{"formula": "orthorhombic Rb₂BeSiO₄", "sg": "Fddd, #70", "xc": "DFT (r2SCAN)", "convex hull distance ΔE_hull [meV/atom]": 54, "cohesive energy (E_coh) [eV per atom]": 5.24, "density [g/cm^3]": 3.52}